Calculated properties

Compound, Space group, Functional, Result
Sc4MgZn3, P4/mmm, r2SCAN, mean Bader charge (Sc) 1.33 e; mean Bader charge (Mg) -0.31 e; mean Bader charge (Zn) -1.68 e
FeZnMg14O16, #47, r²SCAN+U, mean Bader charge (Mg) 1.74 e; mean Bader charge (Zn) 1.30 e; mean Bader charge (Fe) 1.39 e; mean Bader charge (O) -1.69 e
NpCe2Rb3S6, #12, r²SCAN+rVV10, mean Bader charge (Rb) 0.80 e; mean Bader charge (Ce) 1.87 e; mean Bader charge (Np) 1.91 e; mean Bader charge (S) -1.34 e
C22H16Cd3N30S6, #2, r²SCAN+rVV10, mean Bader charge (Cd) 1.32 e; mean Bader charge (C) 0.93 e; mean Bader charge (N) -0.95 e; mean Bader charge (H) 0.19 e; mean Bader charge (S) 0.17 e
CoNiAs2S2, #4, r2SCAN, mean Bader charge (Ni) 0.42 e; mean Bader charge (Co) 0.44 e; mean Bader charge (As) 0.22 e; mean Bader charge (S) -0.65 e
KMgBO3, P213, r2SCAN, mean Bader charge (K) 0.87 e; mean Bader charge (Mg) 1.76 e; mean Bader charge (B) 2.38 e; mean Bader charge (O) -1.67 e
ZrK2I2Cl4, #139, r²SCAN+rVV10, mean Bader charge (K) 0.88 e; mean Bader charge (Zr) 2.33 e; mean Bader charge (I) -0.63 e; mean Bader charge (Cl) -0.71 e
Sn3Pb2CaTe6, #12, r²SCAN+rVV10, mean Bader charge (Ca) 1.46 e; mean Bader charge (Pb) 0.73 e; mean Bader charge (Sn) 0.75 e; mean Bader charge (Te) -0.86 e
Mo15Ba2Se19, #167, r2SCAN, mean Bader charge (Ba) 1.56 e; mean Bader charge (Mo) 0.82 e; mean Bader charge (Se) -0.81 e
TcAgCsCl6, #163, r²SCAN+rVV10, mean Bader charge (Cs) 0.90 e; mean Bader charge (Ag) 0.64 e; mean Bader charge (Tc) 1.74 e; mean Bader charge (Cl) -0.55 e
Sr3As4, #43, r²SCAN+rVV10, mean Bader charge (Sr) 1.42 e; mean Bader charge (As) -1.06 e
Ga5Co6Cr, #65, r2SCAN, mean Bader charge (Cr) 0.76 e; mean Bader charge (Co) -0.36 e; mean Bader charge (Ga) 0.28 e
TiMn3S6, #146, r2SCAN, mean Bader charge (Mn) 1.34 e; mean Bader charge (Ti) 1.85 e; mean Bader charge (S) -0.98 e
Au2La3N, #15, r2SCAN, mean Bader charge (La) 1.55 e; mean Bader charge (Au) -1.47 e; mean Bader charge (N) -1.71 e
FeLi6Br6Cl2, #139, r²SCAN+U, mean Bader charge (Li) 0.91 e; mean Bader charge (Fe) 1.24 e; mean Bader charge (Br) -0.81 e; mean Bader charge (Cl) -0.93 e
InCo4, #87, r2SCAN, mean Bader charge (Co) -0.07 e; mean Bader charge (In) 0.28 e
wurtz-stannite GaCd2AgS4, -, r2SCAN, mean Bader charge (Ag) 0.43 e; mean Bader charge (Cd) 0.95 e; mean Bader charge (Ga) 1.34 e; mean Bader charge (S) -0.92 e
MnNi15Al4, P4/mmm, r2SCAN, mean Bader charge (Mn) 0.69 e; mean Bader charge (Ni) -0.59 e; mean Bader charge (Al) 2.05 e
Sr3Rh2Ga2, Pbcm, r2SCAN, mean Bader charge (Sr) 1.26 e; mean Bader charge (Rh) -1.34 e; mean Bader charge (Ga) -0.55 e
Ni3Yb2B6, #65, r2SCAN, mean Bader charge (Yb) 1.60 e; mean Bader charge (Ni) -0.11 e; mean Bader charge (B) -0.48 e
CdZn4S5, P3m1, r2SCAN, mean Bader charge (Cd) 0.92 e; mean Bader charge (Zn) 0.97 e; mean Bader charge (S) -0.96 e
BaLaAuSe2S, Cmcm, r²SCAN+rVV10, mean Bader charge (Ba) 1.47 e; mean Bader charge (La) 1.84 e; mean Bader charge (Au) -0.16 e; mean Bader charge (Se) -1.05 e; mean Bader charge (S) -1.04 e
Al3Au4Mg2, #64, r2SCAN, mean Bader charge (Mg) 1.62 e; mean Bader charge (Au) -2.15 e; mean Bader charge (Al) 1.79 e
Al6Ag2Pd, #71, r2SCAN, mean Bader charge (Pd) -3.60 e; mean Bader charge (Ag) -2.74 e; mean Bader charge (Al) 1.51 e
SnMgCs2S4, #82, r²SCAN+rVV10, mean Bader charge (Cs) 0.81 e; mean Bader charge (Mg) 1.67 e; mean Bader charge (Sn) 1.59 e; mean Bader charge (S) -1.22 e
C4H2Cl2N4O3, P21/c, r²SCAN+rVV10, mean Bader charge (C) 0.77 e; mean Bader charge (H) 0.63 e; mean Bader charge (O) -0.60 e; mean Bader charge (N) -0.55 e; mean Bader charge (Cl) -0.15 e
PdRh3Fe2, #123, r2SCAN, mean Bader charge (Fe) 0.72 e; mean Bader charge (Rh) -0.43 e; mean Bader charge (Pd) -0.15 e
SnB2O3F2, #157, r2SCAN, mean Bader charge (Sn) 1.58 e; mean Bader charge (B) 2.46 e; mean Bader charge (O) -1.58 e; mean Bader charge (F) -0.87 e
VCaP2O7, #14, r²SCAN+U, mean Bader charge (Ca) 1.66 e; mean Bader charge (V) 1.61 e; mean Bader charge (P) 3.89 e; mean Bader charge (O) -1.58 e
Co3MnYB, #191, r2SCAN, mean Bader charge (Y) 1.64 e; mean Bader charge (Mn) 0.12 e; mean Bader charge (Co) -0.39 e; mean Bader charge (B) -0.58 e
Cu2LaNaF8, #97, r²SCAN+U, mean Bader charge (Na) 0.92 e; mean Bader charge (La) 2.39 e; mean Bader charge (Cu) 1.41 e; mean Bader charge (F) -0.77 e
Ba3AlN3, P21/c, r2SCAN, mean Bader charge (Ba) 1.28 e; mean Bader charge (Al) 2.41 e; mean Bader charge (N) -2.09 e